Calculations on W3CrFe8 (P3m1) with DFT-PBE (remark: doubtful) yield a ΔE_f of 0.02 eV/atom.
With rev-vdW-DF2, we obtain for trigonal MoW₃S₂Se₆ (P3m1, #156) (-2.4% uniaxial strain along [11-20]) a hole eff. mass (directional harmonic avg.) of 1.085 m₀.
With DFT-PBE, we obtain for ZrSiO4 (P-6m2) (remark: doubtful) a hole eff. mass (directional harmonic avg.) of 2.310 m₀.
Calculations on rhombohedral TiCrCN (R3m, #160) with PET-OMat-S (machine-learned potential) (remark: without LO-TO splitting) yield a highest phonon wavenumber at q = 0 (without LO–TO splitting) of 667 cm^-1.